Simulation summary

Q: What does r²SCAN give for WHfLi2O6 (space group No. 7)?
A: The density is 7.17 g/cm³, the energy above competing phases is 95 meV/atom and the cohesive energy is 6.19 eV/atom.

Task: estimate the HSE result for Sc2Zr5O13 (space group R3).
Answer: volume 11.4 Å³/atom

Q: What does the study of a defect (r2SCAN, against HSE06's band edges) give for interstitial Na in BaSr3Ti4O12 (space group I4mm)?
A: The defect's formation energy in mid-gap, under the growth that favours it is 1.36 eV and the interstitial's formation energy in mid-gap, from its element is 1.36 eV.

Q: What does r²SCAN give for C4N6 (space group No. 64)?
A: The density is 1.49 g/cm³, the energy above competing phases is 716 meV/atom and the cohesive energy is 5.21 eV/atom.

Q: What does HSE06 with spin-orbit coupling where it matters, at 300 K give for Ti2CaO5 (space group No. 59)?
A: The density-of-states mass of the electrons in HSE06 is 1.93 mₑ.

Task: estimate the r2SCAN+rVV10 result for Bi4O4Se3 (space group No. 123).
Answer: density 8.83 g/cm³, energy above competing phases 30 meV/atom and cohesive energy 3.68 eV/atom

Q: What does r²SCAN give for a (011) slab of CaMnO3 (calcium manganite) (space group No. 62)?
A: The surface energy is 1.49 J/m2.

Q: What does optB86b-vdW give for the (11-20) Au2PdTe6 surface (space group No. 162)?
A: The surface energy is 0.50 J/m2.

Task: estimate the r²SCAN result for Zr2CAs (space group No. 194).
Answer: net magnetic moment 0.00 μB/atom

Q: What does r2SCAN+DMFT at 600 K with a fixed double counting, paramagnetic give for Mn5Ge (space group No. 65) (double counting: fixed, kelvin: 600)?
A: The paramagnet's gap by DMFT is 0.0 eV and the largest instantaneous local moment along one axis by DMFT is 3.43 μB.

Q: What does r2SCAN+rVV10 give for AlZnAsS (space group No. 31)?
A: The formation energy is -0.78 eV/atom.

Q: What does vdW-DF-cx give for Mg2Bi2Te5 (space group No. 164)?
A: The density is 6.66 g/cm³ and the energy above competing phases is 6 meV/atom.

Task: estimate the r2SCAN+rVV10 result for SnPdSe3 (space group No. 12).
Answer: volume 26.5 Å³/atom

Task: estimate the r2SCAN+rVV10 result for Ga9Pd2Lu3 (space group No. 71).
Answer: elongation of the equilibrium shape 1.04, flatness of the equilibrium shape 1, share of the equilibrium shape on its main form of face 28 %, mean surface energy of the equilibrium shape 1.346 J/m², formation energy of a 5 nm particle -0.481 eV per atom and sphericity of the equilibrium shape 0.96

Task: estimate the r²SCAN result for Rh4La2Sb3 (space group No. 64).
Answer: net magnetic moment 0.00 μB/atom

Q: What does r2SCAN+rVV10 give for SrGdBi (space group P4/nmm)?
A: The surface energy of the lowest termination of the easiest face is 0.47 J/m² and the work function of the lowest termination of the easiest face is 2.25 eV.

Q: What does r2SCAN+U give for V3BaO8 (space group No. 11)?
A: The shear modulus is 33 GPa and the Young's modulus is 86 GPa.

Task: estimate the r2SCAN+rVV10 result for SrGa2 (space group P6/mmm).
Answer: volume 25.3 Å³/atom

Task: estimate the r²SCAN result for Ce2NBr (space group No. 194).
Answer: formation energy -1.65 eV/atom

Task: estimate the HSE result for CdSr3O4 (space group No. 221) (remark: or more).
Answer: least vertical distance from the electrons' band to the next, near its edge, in HSE06 3 eV

Q: What does r²SCAN give for the (100) TaTi3N2 surface (space group No. 63)?
A: The work function is 3.56 eV.

Q: What does r2SCAN+rVV10 give for Zr2Lu2O7 (space group No. 2) (no spin)?
A: The volume is 14.5 Å³/atom.

Q: What does r²SCAN give for IrWO6 (space group P21/c)?
A: The formation energy is -1.40 eV/atom.

Task: estimate the the study of doping limits (r2SCAN, against HSE06's band edges) result for Ga2BaSiS6 (space group No. 1).
Answer: n-type doping limit below the conduction-band bottom 1.13 eV and p-type doping limit above the valence-band top 1.18 eV

Q: What does r²SCAN give for the (331) Ni2ScGe surface (space group No. 225) (no spin)?
A: The surface energy is 1.45 J/m2.

Task: estimate the r²SCAN result for a neutral vacancy on the Ni sublattice in Ni2Fe3 (space group No. 123) (Ni-rich).
Answer: formation energy 2.07 eV

Q: What does r²SCAN give for the (113) surface of Sc2NiAl8 (space group P4/mmm) (no spin)?
A: The work function is 4.44 eV.

Task: estimate the r²SCAN result for AuGeTe (space group Pmn21).
Answer: bulk modulus 27 GPa

Task: estimate the HSE result for WZrLi2O6 (space group No. 146).
Answer: calculated band gap 4.73 eV

Task: estimate the HSE result for ordered Sr0.5Ca0.5F2 (space group No. 123).
Answer: calculated band gap 9.13 eV

Q: What does r²SCAN give for the (100) surface of Hf2Ti3Ga4 (space group P21/c)?
A: The surface energy is 1.99 J/m2.

Q: What does r²SCAN give for PdMg3 (space group No. 194)?
A: The formation energy is -0.40 eV/atom.